First-principles data

hexagonal RbMgF3 in P63/mmc was studied in r²SCAN, where its theoretical density equals 3.98 g/cm³, its E_compound − E_competing phases equals -12 meV/atom and its E_coh per atom equals 4.56 eV atom⁻¹.
K2CeTe3O12 in R-3m, rhombohedral was studied in r²SCAN, where its theoretical density equals 4.51 g/cm³, its E_compound − E_competing phases equals 41 meV/atom and its E_coh per atom equals 4.28 eV atom⁻¹.
Within r²SCAN, perovskite-type ScRh3B is found to have a theoretical density of 8.83 g/cm³, an E_compound − E_competing phases of -30 meV/atom, an E_coh per atom of 6.09 eV atom⁻¹ and a total density of states (TDOS) at EF of 0.62 per eV per atom.
Ag3InGa2Se6 in I-4 was studied in r2SCAN+rVV10, where its theoretical density equals 5.71 g/cm³, its E_compound − E_competing phases equals 1 meV/atom and its E_coh per atom equals 3.38 eV atom⁻¹.
In experiments on MgS (Fm-3m), the cohesive energy is 185 kcal/mol, or 4.01 eV per atom (six-coordinate structure). In experiments on MgS (cubic, Fm-3m), the density is 2.68 g/cm³ (298 K). wurtzite magnesium sulfide was studied in r2SCAN+rVV10, where its theoretical density equals 2.08 g/cm³, its E_compound − E_competing phases equals 49 meV/atom and its E_coh per atom equals 4.10 eV atom⁻¹.
Within r2SCAN+rVV10, Y4GeTe3 in Cmmm, orthorhombic is found to have a theoretical density of 5.97 g/cm³, an E_compound − E_competing phases of 4 meV/atom, an E_coh per atom of 5.16 eV atom⁻¹ and a total density of states (TDOS) at EF of 0.37 per eV per atom.
Within r²SCAN, YPtGa3 in Pnma is found to have a theoretical density of 8.77 g/cm³, an E_compound − E_competing phases of 41 meV/atom, an E_coh per atom of 4.46 eV atom⁻¹ and a total density of states (TDOS) at EF of 0.35 per eV per atom.
Mg5Pd2 in P6_3/mmc, hexagonal was studied in r²SCAN, where its theoretical density equals 4.22 g/cm³, its E_compound − E_competing phases equals -4 meV/atom, its E_coh per atom equals 2.87 eV atom⁻¹ and its total density of states (TDOS) at EF equals 0.38 per eV per atom.
Measurements on Cu2SiTe3 (cubic) find a density of 5.47 g/cm³ (possibly tetragonal). Cu2SiTe3 in Imm2 was studied in r2SCAN+rVV10, where its theoretical density equals 5.81 g/cm³, its E_compound − E_competing phases equals 21 meV/atom, its E_coh per atom equals 3.52 eV atom⁻¹ and its total density of states (TDOS) at EF equals 0.12 per eV per atom.
Within r²SCAN, Ti5Sn2N3 in R-3m, rhombohedral is found to have a theoretical density of 6.48 g/cm³, an E_compound − E_competing phases of 27 meV/atom, an E_coh per atom of 5.72 eV atom⁻¹ and a total density of states (TDOS) at EF of 0.67 per eV per atom.
Within r²SCAN, Er3GeN2 in P6_3/mmc, hexagonal is found to have a theoretical density of 9.91 g/cm³, an E_compound − E_competing phases of 93 meV/atom and a total density of states (TDOS) at EF of 0.16 per eV per atom.
Within r²SCAN, Cu2Se3 in Fdd2, orthorhombic is found to have a theoretical density of 5.71 g/cm³, an E_compound − E_competing phases of 99 meV/atom, an E_coh per atom of 3.14 eV atom⁻¹ and a total density of states (TDOS) at EF of 0.35 per eV per atom.
Within r²SCAN, CaAg in Pm-3m is found to have a theoretical density of 4.91 g/cm³, an E_compound − E_competing phases of 30 meV/atom, an E_coh per atom of 2.75 eV atom⁻¹ and a total density of states (TDOS) at EF of 0.78 per eV per atom.
Sr3As4 in Fdd2 was studied in r2SCAN+rVV10, where its theoretical density equals 4.72 g/cm³, its E_compound − E_competing phases equals -11 meV/atom and its E_coh per atom equals 3.75 eV atom⁻¹.
Within r²SCAN, Sc4SiS2 in Cmcm, orthorhombic is found to have a theoretical density of 3.35 g/cm³, an E_compound − E_competing phases of 35 meV/atom, an E_coh per atom of 5.30 eV atom⁻¹ and a total density of states (TDOS) at EF of 0.66 per eV per atom.
Li2CaHfF8 in I-4, tetragonal was studied in r²SCAN, where its theoretical density equals 4.70 g/cm³, its E_compound − E_competing phases equals -14 meV/atom and its E_coh per atom equals 5.41 eV atom⁻¹.
Sr2Pd5Zn4 in Fmmm was studied in r²SCAN, where its theoretical density equals 7.51 g/cm³, its E_compound − E_competing phases equals 34 meV/atom, its E_coh per atom equals 3.33 eV atom⁻¹ and its total density of states (TDOS) at EF equals 0.35 per eV per atom.
Sn3TeS2 in P-3m1, trigonal was studied in rev-vdW-DF2, where its theoretical density equals 5.63 g/cm³, its E_compound − E_competing phases equals 45 meV/atom and its total density of states (TDOS) at EF equals 0.01 per eV per atom.
Rb2PtTe2 in Immm, orthorhombic was studied in r2SCAN+rVV10, where its theoretical density equals 6.01 g/cm³, its E_compound − E_competing phases equals -53 meV/atom and its E_coh per atom equals 3.50 eV atom⁻¹.
Within r²SCAN, Ni5Be3 in Cmmm, orthorhombic is found to have a theoretical density of 7.20 g/cm³, an E_compound − E_competing phases of 64 meV/atom, an E_coh per atom of 4.61 eV atom⁻¹ and a total density of states (TDOS) at EF of 0.45 per eV per atom.
LN-type zinc metastannate was studied in r²SCAN, where its theoretical density equals 6.86 g/cm³, its E_compound − E_competing phases equals 32 meV/atom and its E_coh per atom equals 4.39 eV atom⁻¹.
In the lab, NOF (solid) shows a density of 1.719 g/cm³. Within r2SCAN+rVV10, NOF (nitrosyl fluoride) in P2_12_12_1, orthorhombic is found to have a theoretical density of 2.03 g/cm³, an E_compound − E_competing phases of -14 meV/atom and an E_coh per atom of 3.35 eV atom⁻¹.
Within r²SCAN, Mg2WPt9 in P4/mmm is found to have a theoretical density of 18.11 g/cm³, an E_compound − E_competing phases of -5 meV/atom, an E_coh per atom of 5.74 eV atom⁻¹ and a total density of states (TDOS) at EF of 0.60 per eV per atom.
TmPd6Bi in Fm-3m was studied in r²SCAN, where its theoretical density equals 12.49 g/cm³ and its total density of states (TDOS) at EF equals 0.31 per eV per atom.
When AuIn2 (Fm-3m) is measured, the density is 10.3 g/cm³. Within r2SCAN+rVV10, AuIn2 in Fm-3m is found to have a theoretical density of 10.20 g/cm³, an E_coh per atom of 3.33 eV atom⁻¹ and a total density of states (TDOS) at EF of 0.315 per eV per atom.
In6TeO12 in R-3, rhombohedral was studied in r²SCAN, where its theoretical density equals 7.16 g/cm³, its E_compound − E_competing phases equals 4 meV/atom and its E_coh per atom equals 4.39 eV atom⁻¹.
ScInIrO6 in P321 was studied in r²SCAN, where its theoretical density equals 6.91 g/cm³, its E_compound − E_competing phases equals 21 meV/atom and its E_coh per atom equals 5.28 eV atom⁻¹.
Within r²SCAN, BaZrF6 (barium hexafluorozirconate) in Cmme, orthorhombic is found to have a theoretical density of 4.74 g/cm³, an E_compound − E_competing phases of 9 meV/atom and an E_coh per atom of 5.79 eV atom⁻¹.
Within GGA-PBEsol, Zr4Ta2C5 in C2/m, monoclinic is found to have a theoretical density of 9.04 g/cm³, an E_compound − E_competing phases of -15 meV/atom and a total density of states (TDOS) at EF of 0.27 per eV per atom.
Within r2SCAN+rVV10, Sb2TeSe2 in R3m, rhombohedral is found to have a theoretical density of 6.03 g/cm³, an E_compound − E_competing phases of 10 meV/atom and an E_coh per atom of 2.91 eV atom⁻¹.
Within r²SCAN, SrInAlTe4 in I222 is found to have a theoretical density of 5.00 g/cm³, an E_compound − E_competing phases of 27 meV/atom and an E_coh per atom of 3.36 eV atom⁻¹.
KNi2Si in Pmmn was studied in r²SCAN, where its theoretical density equals 3.83 g/cm³, its E_compound − E_competing phases equals 219 meV/atom, its E_coh per atom equals 3.88 eV atom⁻¹ and its total density of states (TDOS) at EF equals 0.47 per eV per atom.